Q: What does r²SCAN+rVV10 give for bismuth substituting for antimony (next to 6 Te) in GeSb₄STe₆ in P-3m1, #164 (1 of 12 replaced)?
A: The substitutional energy is -0.29 eV.

Q: What does MACE-MPA-0 (machine-learned potential) give for antimony substituting for tellurium (next to 5 Pb and 1 Sn) in Pb₃Sn₂HgTe₆ in Pm, #6 (1 of 12 replaced)?
A: The substitutional energy is 1.03 eV.

Task: estimate the SG4 result for a Sr₂Pt₃Zn₆(10-10) slab in P-62m, #189 (d_slab = 20.0 Å).
Answer: DOS near EF (about ±0.2 eV) 0.379 states/eV per atom

Q: What does HSE06 give for a chalcopyrite In₀.₅Ga₀.₅Sb(110) slab (d_slab = 11.2 Å)?
A: The theoretical direct band gap is 1.064 eV.
Experimentally, bulk In0.5Ga0.5Sb (alloy, F-43m) has a band gap of 0.34 eV.

Q: What does HSE06 give for MgIn2Se4 in I-42m?
A: The a-axis lattice constant is 5.820 Å, the c lattice constant is 11.94 Å, the mass per unit volume is 4.678 g cm⁻³, the mean distance to the closest neighbouring atom is 2.593 Å and the shortest interatomic distance is 2.588 Å.

Q: What does HSE06 give for a SrNiCu₂(10-10) slab in R-3m, #166 (d_slab = 7.1 Å)?
A: The theoretical band gap is 0.00 eV.

Task: estimate the r2SCAN result for strontium substituting for radium (5-fold site) in Ra₂CaBi₂ in Cc, #9 (1 of 12 replaced).
Answer: a-axis lattice constant 5.244 Å, unit-cell edge length b 19.51 Å, c lattice constant 9.119 Å, average bond length at the dopant site (5 nearest neighbors) 3.646 Å and relative variation of the volume per atom -1.172 %

Task: estimate the PBEsol result for Fe5Ga2Al in I4/mmm.
Answer: bulk modulus K 182 GPa

Q: What does HISS give for Ti6V6MnCu2 in Fmmm?
A: The DOS near EF (about ±0.4 eV) is 0.798 states/eV per atom.

Task: estimate the r2SCAN result for oxygen substituting for nitrogen (site 2 of 4) in ZrTi₂N₃ in P-3m1, #164 (1 of 24 replaced).
Answer: substitutional energy -1.74 eV

Q: What does rVV10 give for TiSn₃S₃Se₅ in Pm, #6?
A: The isotropic shear modulus μ (Hill approximation) is 15.78 GPa, the E_VRH is 41.16 GPa and the ν (Hill average) is 0.304.

Q: What does mTASK give for Ti₄IrAu in P4/mmm, #123?
A: The theoretical band gap is 0.00 eV.